Computed values

monoclinic MgZn5SSe5 [Cm, monoclinic], Ga_Zn center (site 1 of 5), 1 in 15 / r²SCAN+D3(BJ) (remark: doubtful: it includes the strain energy of another functional's geometry) / substitution energy: 1.6 eV
tetragonal Sc4BBi2 [I4/mmm, tetragonal], Sn_Bi center, 1 in 10 / N12 (remark: doubtful: it includes the strain energy of another functional's geometry) / substitution energy: -0.1 eV
CaCo2BP [I4mm], Mn substituting for Co, 1 in 10 / optPBE-vdW (remark: doubtful: it includes the strain energy of another functional's geometry) / substitution energy: 0.3 eV
A15 Nb3Pt [Pm-3n, cubic], Li_Nb center, 1 in 24 / PET-OMat-S (machine-learned potential) / substitution energy: 1.2 eV
hexagonal La2PdAs2 [P6_3/mmc, hexagonal], Ni_Pd center, 1 in 6 / HSE06 / substitution energy: 0.8 eV
orthorhombic PbCd3Se3Te [Pmm2, orthorhombic], As_Te center, 1 in 4 / LDA (remark: doubtful: it includes the strain energy of another functional's geometry) / substitution energy: 1.3 eV
Ba2Pt6GaGe [R-3m], K substituting for Ba, 1 in 6 / BEEF-vdW / substitution energy: 1.8 eV
monoclinic HfTaSe2Te2 [P2/m, monoclinic], Lu_Hf center, 1 in 4 / PBEsol (remark: doubtful: it includes the strain energy of another functional's geometry) / substitution energy: -0.7 eV
fluorite-type PtSn2 [Fm-3m], Cd substituting for Pt, 1 in 8 / vdW-DF2 (remark: doubtful: it includes the strain energy of another functional's geometry) / substitution energy: 1.4 eV
tetragonal Rh4NiIn5 [P4/mmm, tetragonal], Al_In center (site 1 of 3), 1 in 20 / PBEsol / substitution energy: -0.9 eV
trigonal Ga8P5As3 [P3m1, trigonal], Al_Ga center (site 2 of 8), 1 in 24 / HSE06 (remark: doubtful: it includes the strain energy of another functional's geometry) / substitution energy: -0.4 eV
monoclinic WAlO4 [C2/m, monoclinic], vanadium at the tungsten position, 1 in 6 / r2SCAN / substitution energy: -0.9 eV
trigonal HfTiGe [P31m, trigonal], Zr_Hf center, 1 in 9 / r²SCAN+SOC (remark: doubtful: it includes the strain energy of another functional's geometry) / substitution energy: -0.2 eV
tetragonal Ta3W2 [I4/mmm, tetragonal], Mo_W center, 1 in 10 / TM (remark: doubtful: it includes the strain energy of another functional's geometry) / substitution energy: -0.2 eV
D019 Ti3In [P6_3/mmc, hexagonal], Pt_In center, 1 in 6 / PET-OMAD-S (machine-learned potential) / substitution energy: -0.8 eV
orthorhombic Sr2Ta2O7 (strontium pyrotantalate) [Cmcm, orthorhombic], As_O center (site 4 of 5), 1 in 28 / r2SCAN / substitution energy: 6.6 eV